Compound; Symmetry; Case; Method; Remark; Result
IrLi2Br2Cl4; P-1; -; r2SCAN+D3(BJ); -; longest distance from Br to its first shell of neighbours 2.733 Å
PbTi3; Pm-3m; -; PET-OMat-S (machine-learned potential); without LO-TO splitting; top optical phonon 234 cm-1
C16H12N8Te2; P-1; -; r2SCAN+D3(BJ); -; volume 11.2 Å³/atom
BiEu2Sb2; Immm; at 1 GPa; N12; -; net moment 2.74 μB/atom